Computed values

MgBe7Si8N16 in P1 was studied in HSE, where its density equals 3.25 g/cm³ and its energy above competing phases equals 30 meV/atom.
Within HSEsol, Al₅Si₁₈C₂₀PN₄ in No. 1 is found to have a density of 3.28 g/cm³ and an energy above competing phases of 49 meV/atom.
Within r²SCAN, Ni2IrGa3 in P-3m1 is found to have a density of 11.30 g/cm³, an energy above competing phases of 82 meV/atom, a cohesive energy of 4.51 eV/atom and a states at Fermi level of 0.63 per eV per atom.
Within r²SCAN, Sc₂Ti₄GeO₁₃ in No. 8 is found to have a density of 3.98 g/cm³, an energy above competing phases of 35 meV/atom and a cohesive energy of 6.59 eV/atom.